When a 2D slab of Bi1 P1 is calculated with HSE06@PBE (remark: doubtful: the step to a band edge, which was taken from another method's bands, may not hold here), the electron affinity (EA) is 3.56 eV.
We ran DFT-PBE on a 2D slab of Bi1 S3 Sb1 (+1.6% biaxial strain in its plane) and found that its electron affinity (EA) is 5.13 eV.
When a 2D slab of Ge5 O3 Se3 Sn1 is calculated with DFT-PBE (remark: doubtful), the electron affinity (EA) is 3.48 eV.
When a 2D slab of Sb1 Sc1 Se1 Te2 (on the lattice of AsSbSeTe2) is calculated with DFT (LDA), the electron affinity (EA) is 4.46 eV.
We ran LAK on a 2D slab of F8 Sn1 Ti1 (+1% biaxial strain in its plane) and found that its electron affinity (EA) is 6.82 eV.
When a 2D slab of Cd1 O4 Pb3 is calculated with DFT (LDA) (remark: doubtful), the electron affinity (EA) is 2.86 eV.
We ran WC on a sheet of CdGeCl6 and found that its electron affinity (EA) is 5.00 eV.
We ran DFT-r2SCAN on a 2D slab of In1 S1 (-0.5% biaxial strain in its plane) and found that its electron affinity (EA) is 3.60 eV.